{"compound": "AgAuCd2", "space_group": "Fm-3m", "system": "r2SCAN structure", "method": "r²SCAN with spin–orbit coupling", "remark": "the lattice has imaginary phonons at 295 K in one or more functionals", "Sharvin conductance per unit area through the (001) plane [×10¹⁵ S/m²]": 0.770, "Sharvin conductance per unit area through the (110) plane [×10¹⁵ S/m²]": 0.755, "Sharvin conductance per unit area through the (111) plane [×10¹⁵ S/m²]": 0.783}
{"compound": "aqueous Si-N scission with HF as the etching species (Si(NH₂)₃-N(CH₃)SiH₃ cluster for SiCN)", "system": "with 3 extra explicit water molecules and 1 M etchant, via an associative route", "method": "r²SCAN-D4/SMD//B3LYP-D4", "remark": "this method missed its lab check", "ΔG‡ of TS4 (Si–N bond scission) measured from the separated reactants at 25 °C [kJ/mol]": -12.5, "ΔG of the product complex vs. separated reactants (25 °C) [kJ/mol]": -91.1}
{"compound": "layered hexagonal (held flat) AlN with La on 8.33% of the cation sites", "system": "clamped to the wurtzite phase's (0001) plane at +3% biaxial strain, one quasi-random Al44La4N48 cell", "method": "DFT-LDA", "remark": "not checked against measurements", "relative energy with respect to the wurtzite film [meV per formula unit]": 229.9}
{"compound": "alpha-quartz SiO2", "space_group": "P3221", "system": "interstitial H, with the pure elements as reservoirs", "method": "rev-vdW-DF2 with HSE06 band edges", "remark": "not checked against measurements", "formation energy ΔE_f with the Fermi level at the center of the bandgap [eV]": 0.91, "thermodynamically stable charge state at E_F = E_VBM + E_g/2 [e]": 1}
{"compound": "gaseous ZnMe(OSiMe3)", "system": "name: methyl(trimethylsiloxo)zinc", "method": "ωB97M-V//ωB97X-D3(BJ)", "remark": "the ion is at best metastable", "Zn 4s component of the MO hosting the attached electron after geometry relaxation of the anion [%]": 46, "C 2p component of the MO hosting the attached electron after geometry relaxation of the anion [%]": 12, "C 2s component of the MO hosting the attached electron after geometry relaxation of the anion [%]": 5, "excess-electron orbital weight outside the occupied free-atom shells (relaxed anion) [%]": 30, "root-mean-square radius of the excess electron's orbital at the optimized anion geometry [angstrom]": 2.4}
{"compound": "alpha-germanium", "system": "Na interstitial defect, optimal growth conditions for doping, Na at -0.42 eV on a chemical-potential scale where the pure element is 0", "method": "r²SCAN with HSE06 band edges + a hydrogenic model with r²SCAN's band mass", "remark": "an unsure finite-size correction; a lower state may be missing; not checked against measurements", "formation energy in the 0 charge state with the Fermi level at the valence band maximum [eV]": 1.84}
{"compound": "sublimation of 1/2 W₂Cl₁₀(s) to WCl₅(g)", "system": "molecular crystal, P-1, Z = 1 per primitive cell, hypothetical packing taken from the Mo analogue", "method": "rev-vdW-DF2", "remark": "this method missed its lab check on differences between like compounds; probably too high, as the crystal has no thermal expansion or disorder; the crystal's vibrations may need more k-points; the crystal's electronic state is unsure", "ΔS_sub(298 K, 1 bar) [J/(mol K)]": 199}
{"compound": "(21-30) 180° domain wall decorated with a nitrogen vacancy in wurtzite AlN", "system": "IDB* kinked at intervals of 2½ cells, wall step carried by those kinks, -2% equibiaxial strain normal to P, charge +1, areal defect density on the wall of 1 per 81 Å²", "method": "r²SCAN+rVV10", "remark": "not checked against measurements", "activation energy for motion of an equal area of pristine domain wall [eV]": 1.251}
{"compound": "gaseous Ge(NH2)", "system": "name: amidogermanium", "method": "ωB97X-D3(BJ)", "net atomic charge of germanium in the Hirshfeld scheme [e]": 0.10, "amido ligand charge (Hirshfeld) [e]": -0.10, "Hirshfeld ρ_s(Ge)": 0.93, "Hirshfeld spin population ρ_s(amido)": 0.07}
{"compound": "orthorhombic HfCoAs", "space_group": "Pnma, orthorhombic", "system": "at the r2SCAN equilibrium geometry, lattice constants ordered b < a < c", "method": "HSE06 + Boltzmann transport with a constant mean free path", "remark": "not checked against measurements; its Fermi surface is small, so slight doping could change this greatly", "three-axis-averaged transverse orbital Δρ/ρ(0) at Bℓ = 100 T nm (ℓ the mean free path) [%]": 6.5, "three-axis-averaged transverse orbital Δρ/ρ(0) at Bℓ = 1000 T nm (ℓ the mean free path) [%]": 240, "orbital contribution to the longitudinal magnetoresistance at Bλ = 100 T nm, averaged over x, y and z [%]": 0.67, "orbital contribution to the longitudinal magnetoresistance at Bλ = 1000 T nm, averaged over x, y and z [%]": 7.8}
{"compound": "wurtzite ZnO with Na on 4.17% of the cation sites and Al on 4.17% of the cation sites", "system": "stress-free, one quasi-random Zn44Na2Al2O48 cell, single domain", "method": "r²SCAN+rVV10", "remark": "this method missed its lab check", "piezoelectric coefficient d33 [pm/V]": 12.7, "piezoelectric coefficient d31 [pm/V]": -6.3, "piezoelectric coefficient d15 [pm/V]": -13.9, "d33,f with in-plane substrate clamping, along c [pm/V]": 6.10}
{"compound": "hydroxylated ZrO₂(-111) in the monoclinic phase, with 4.5 bridging OH/nm²", "system": "reaction C4H9S* + H2O → BuSH + OH* at a full inhibitor layer of butanethiol (bound by BuSH + OH* → C4H9S* + H2O; 3.0 per nm²), in-plane cell area 1.33 nm², pressure of the gas 10 Pa", "method": "transition-state theory on optB88-vdW//r²SCAN+rVV10", "remark": "r2SCAN+rVV10 missed its lab check on layers' densities and losses; the loss may only thin the layer", "log10 of net reaction events per site per second at 150 °C, disregarding competing reactions": -1.0, "log10 of net reaction events per site per second at 250 °C, disregarding competing reactions": 0.4, "log10 of net reaction events per site per second at 350 °C, disregarding competing reactions": 1.3, "log10 of net reaction events per site per second at 450 °C, disregarding competing reactions": 1.9}
{"compound": "(11-20)-oriented 180° domain wall in Al₀.₆₆₇Yb₀.₃₃₃N with the wurtzite structure", "system": "armchair polarity-inversion boundary, single sample of random alloy occupancy over 240 sites", "method": "PBEsol on r²SCAN+rVV10 geometries", "remark": "not checked against measurements", "domain wall energy density [mJ/m²]": 213}
{"compound": "B2 ruthenium monoaluminide", "space_group": "Pm-3m, cubic", "system": "Ti at the Ru position", "method": "RPBE", "remark": "not checked against measurements", "trace of the relaxation volume tensor [Å³]": 5.2, "biaxial strain coefficient of the formation energy, (001) plane, tensile strain positive [meV/%]": -67, "dE_f/dε (uniaxial stress ∥ [100], tensile ε > 0) [meV/%]": -23}
{"compound": "W(110) with 3.5 Cl/nm² on the terrace", "system": "etch step *WO + *Cl → WOCl(g) (the W is an adatom, and takes Cl from the terrace), surface area of 1.13 nm² per cell", "method": "r²SCAN+rVV10", "remark": "not checked against measurements; the open-shell product is less sure", "reaction energy including product desorption [eV]": 5.88, "ΔE_des of the gaseous product [eV]": 6.66, "E_des of the product from its lowest-energy adsorbed state found [eV]": 6.73}
{"compound": "zinc blende aluminium arsenide", "space_group": "F-43m, cubic", "system": "Hf at the Al position, charge state +1", "method": "HSE06 (partly with r²SCAN force constants) + T-matrix", "remark": "not checked against measurements; the defect's scattering is probably a little low; a weak resonance can come from the cell's size", "resonance frequency for phonon scattering [THz]": 1.7}